{"compound": "a-InGaZnO4 cooled at a rate of 3 × 10¹² K/s", "system": "Zn atom (bonded to 3 O; to 4 O without the defect; 1.38 Å from the defect) at an O vacancy (charge 0; the missing O was bonded to 2 Ga and 1 Zn; nearest metals Zn at 1.4 Å, Ga at 1.6 Å, Ga at 2.6 Å, Ga at 3.2 Å and Zn at 3.5 Å)", "method": "LAK on r²SCAN geometries", "remark": "such values missed their lab check; a learned potential made the glass; the sign means little, as η is near 1", "QCC C_Q for Zn-67 [MHz]": -9.2}